Calculated properties

r2SCANh gives BaSeF (#12) a volume of 25 Å³ per atom.

r²SCAN gives Ni$_2$BaP$_8$ (#44) a density of 3.85 g/cc, a ΔE vs. competing phases of 167 meV per atom, an E$_{coh}$ per atom of 3.88 eV per atom and a Fermi-level density of states of 0.18 per eV per atom.